{"compound": "cristobalite-type NOP", "space_group": "I2₁2₁2₁, no. 24", "method": "HSE", "calculated band gap [eV]": 6.8}
{"compound": "In₅Sb₃Se₃", "space_group": "Pmm2, no. 25", "method": "r²SCAN", "calculated band gap [eV]": 0.3}
{"compound": "Cl₆Fr₂InTl₃", "space_group": "Amm2, no. 38", "method": "r²SCAN", "calculated band gap [eV]": 2.9}
{"compound": "In2GaP3", "space_group": "P3m1", "method": "PBE0", "calculated band gap [eV]": 2.0}
{"compound": "AgCuFr₂O₃S", "space_group": "Cm, no. 8", "method": "HSE", "calculated band gap [eV]": 2.3}
{"compound": "Sc2Pd2PBiO2", "space_group": "P4mm", "method": "r2SCAN+D3(BJ)-ATM", "calculated band gap [eV]": 0.0}
{"compound": "Ti4Pt4Pb3Si", "space_group": "Pmm2", "method": "HSE", "calculated band gap [eV]": 1.1}
{"compound": "Br₆Ga₂Pb", "space_group": "R3, no. 146", "system": "-1.5% biaxial strain in the (0001) plane", "method": "r2SCANh", "calculated band gap [eV]": 3.6}